beta-gallium sesquioxide [#12], substitutional gold on the gallium site (Au_Ga), 1×10²⁰ defects per cm³ on octahedral gallium sites, each of charge +2, ignoring scattering by free electrons and holes, mean over crystal directions by PBEsol (partly with r²SCAN force constants) + T-matrix and Boltzmann transport (remark: the same calculation in r2SCAN missed its lab check on dopants that give free carriers; the defect's scattering is probably a little low) => LTC at 300 K with a 20 nm boundary MFP 5.14 W/m·K, LTC at 300 K with a 100 nm boundary MFP 8.01 W/m·K, LTC at 300 K with a 1000 nm boundary MFP 11.8 W/m·K
B1 magnesium monoxide, substitutional hydrogen on the oxygen site (H_O), defect charge +1, concentration 1e20 cm⁻³, carrier-phonon scattering not included by r²SCAN + T-matrix and Boltzmann transport (remark: this method missed its lab check on dopants that give free carriers; the defect's scattering is probably a little low) => LTC at 300 K with a 20 nm boundary MFP 18.1 W/m·K, LTC at 300 K with a 100 nm boundary MFP 29.4 W/m·K, LTC at 300 K with a 1000 nm boundary MFP 40.1 W/m·K
zincblende indium monophosphide, substitutional niobium on the indium site (Nb_In), defect charge +2, concentration 1e20 cm⁻³, carrier-phonon scattering not included by HSE06 (partly with r²SCAN force constants) + T-matrix and Boltzmann transport (remark: the same calculation in r2SCAN missed its lab check on dopants that give free carriers; from a small supercell, whose images affect the defect strongly) => lattice thermal conductivity at 300 K with defect scattering from the mass difference only 63.5 W/m·K
zincblende boron monoarsenide, substitutional titanium on the boron site (Ti_B), charge-neutral, 1 unpaired spin, Ti relaxed off-center to an interstitial-like position next to a vacancy by r²SCAN + T-matrix and Boltzmann transport (remark: this method missed its lab check; leaves out scattering by the defect's spin or reorientation; rough, as it's largely extrapolated to long waves; rough, as its electronic state depends on the k-points) => phonon thermal conductivity at 300 K and a defect density of 1 × 10²¹ cm⁻³ 29.9 W/m·K
wurtzite aluminium nitride [#186], zinc interstitial (Zn_i), q = +2, without phonon-carrier scattering, orientational average by PBEsol (partly with r²SCAN force constants) + T-matrix and Boltzmann transport (remark: the same calculation in r2SCAN missed its lab check on dopants that give free carriers; the defect's scattering is probably a little low) => 300 K lattice thermal conductivity at a defect density of 1E17 cm-3 311 W/m·K, lattice thermal conductivity at 300 K for a defect concentration of 1 × 10¹⁸ cm⁻³ 299 W/m·K, kL (300 K, defect conc. 1e19 cm⁻³) 238 W/m·K, κph (T = 300 K, N_def = 1 × 10²⁰ cm⁻³) 109 W/m·K, phonon thermal conductivity at 300 K and a defect density of 1 × 10²¹ cm⁻³ 33.6 W/m·K
3C-carborundum, nitrogen interstitial (N_i), neutral charge state, 1 unpaired electron, defect concentration 1 × 10²⁰ cm⁻³ by HSE06 (partly with r²SCAN force constants) + T-matrix and Boltzmann transport (remark: the same calculation in r2SCAN missed its lab check; leaves out scattering by the defect's spin or reorientation; may not be converged in the phonon mesh; from a small supercell, whose images affect the defect strongly) => LTC at 300 K with a 20 nm boundary MFP 31.3 W/m·K, LTC at 300 K with a 100 nm boundary MFP 69.0 W/m·K, LTC at 300 K with a 1000 nm boundary MFP 116 W/m·K
wurtzite gallium mononitride, hydrogen interstitial (H_i), +1 charge state, 1 × 10²⁰ defects per cm³, excluding scattering by free carriers, isotropic average by HSE06 (partly with r²SCAN force constants) + T-matrix and Boltzmann transport (remark: the same calculation in r2SCAN missed its lab check on dopants that give free carriers; the defect's scattering is probably a little low; rough, as an atom is too loosely held to be harmonic) => LTC at 300 K with a 20 nm boundary MFP 16.2 W/m·K, LTC at 300 K with a 100 nm boundary MFP 34.2 W/m·K, LTC at 300 K with a 1000 nm boundary MFP 58.5 W/m·K
zinc-blende GeSi [F-43m], Pd on Si's site, ordered model, neutral by r²SCAN + T-matrix and Boltzmann transport (remark: this method missed its lab check; may not be converged in the phonon mesh; rough, as its electronic state depends on the k-points; the real, disordered material conducts heat much less well; rough, as an atom is too loosely held to be harmonic) => 300 K lattice thermal conductivity at a defect density of 1E17 cm-3 122 W/m·K, lattice thermal conductivity at 300 K for a defect concentration of 1 × 10¹⁸ cm⁻³ 105 W/m·K, kL (300 K, defect conc. 1e19 cm⁻³) 61.2 W/m·K, κph (T = 300 K, N_def = 1 × 10²⁰ cm⁻³) 18.3 W/m·K, phonon thermal conductivity at 300 K and a defect density of 1 × 10²¹ cm⁻³ 3.29 W/m·K
zinc-blende GaP [F-43m], Na on Ga's site, charge -2, no free-carrier scattering, 1e20 defects/cm³ by PBEsol (partly with r²SCAN force constants) + T-matrix and Boltzmann transport (remark: the same calculation in r2SCAN missed its lab check on dopants that give free carriers; the defect's scattering is probably a little low) => LTC at 300 K with a 20 nm boundary MFP 5.87 W/m·K, LTC at 300 K with a 100 nm boundary MFP 11.4 W/m·K, LTC at 300 K with a 1000 nm boundary MFP 18.6 W/m·K
IGZO [#160], magnesium interstitial (Mg_i), ordered host, 1×10²⁰ defects per cm³ in charge state +2, excluding free-carrier scattering by HSE06 (partly with r²SCAN force constants) + T-matrix and Boltzmann transport (remark: the same calculation in r2SCAN missed its lab check on dopants that give free carriers; the defect's scattering is probably a little low; the real, disordered material conducts heat much less well) => κL (⊥ c, 300 K) 21.6 W/m·K, lattice thermal conductivity along the c axis at 300 K 16.9 W/m·K
elemental silicon-I, erbium substitutional (Er_Si), q = -1, Er relaxed off-site, no electron–phonon scattering, defect density 1e20 cm⁻³ by PBEsol (partly with r²SCAN force constants) + T-matrix and Boltzmann transport (remark: the same calculation in r2SCAN missed its lab check on dopants that give free carriers; from a small supercell, whose images affect the defect strongly; rough, as it relaxed to another structure than r2SCAN's; that move may be an artifact of one k-point; rough, as its distortion may be an artifact of one k-point) => lattice thermal conductivity at 300 K with defect scattering from the mass difference only 54.4 W/m·K, LTC at 300 K with the defect modelled solely by changes in interatomic force constants 44.5 W/m·K
beta-trisilicon tetranitride, substitutional lithium on the silicon site (Li_Si), -3 charge state, 1 × 10²⁰ defects per cm³, excluding scattering by free carriers, isotropic average by r²SCAN + T-matrix and Boltzmann transport (remark: this method missed its lab check on dopants that give free carriers; the defect's scattering is probably a little low; this method makes the pure crystal's conductivity far too high) => LTC at 300 K with a 20 nm boundary MFP 17.5 W/m·K, LTC at 300 K with a 100 nm boundary MFP 34.9 W/m·K, LTC at 300 K with a 1000 nm boundary MFP 66.9 W/m·K